crystal; space group; theory; result
AgAl3As2Se2; P-4m2; hybrid DFT (HSE06); computed band gap 2.07 eV
TlCdMoF6; P-31c, no. 163; r2SCAN+U; "electric field gradient V_zz at Tl -3.47 ×10²¹ V/m²; η of the EFG at Tl 0.00; electric field gradient V_zz at Cd 5.96 ×10²¹ V/m²; η of the EFG at Cd 0.00; electric field gradient V_zz at Mo 1.92 ×10²¹ V/m²; η of the EFG at Mo 0.00"
NH4Fe(SO4)2; R3, no. 146; r2SCAN+U+rVV10; spacing between the uppermost valence band and the next one of like spin 0.00 eV
Ca2ZnSi3; Fmmm; DFT (r2SCAN); interband ε_2 averaged over 800–2500 nm 15
LiTlNpF6; P-31c, no. 163; DFT (r2SCAN); "distance to the convex hull 82 meV/atom; E_coh per atom 4.79 eV/atom; ρ_calc 5.68 g/cm^3; formation energy with SOC -3.289 eV/atom"
Zr3TaNi2; Fmm2; DFT (r2SCAN); "real part of the dielectric function at 633 nm -9.3; imaginary dielectric function ε_2(633 nm) 25"
RbAu2As; Cmcm, no. 63; r2SCAN+rVV10; "electron DOS effective mass 0.37 m_0; effective density of states for electrons at T = 300 K 5.7e+18 cm⁻³; splitting between the lowest and second-lowest conduction bands 0.23 eV; effective mass of holes 0.70 m_0; density of states effective mass of holes 2.1 m_0; effective density of states for holes at T = 300 K 7.6e+19 cm⁻³"
Cs5As2Cl2; Cmce, no. 64; r2SCAN+rVV10; "electron DOS effective mass 3.9 m_0; effective density of states for electrons at T = 300 K 1.9e+20 cm⁻³; E(next same-spin CB) − E(lowest CB) 0.00 eV; effective mass of holes 32 m_0; density of states effective mass of holes 13 m_0; effective density of states for holes at T = 300 K 1.2e+21 cm⁻³"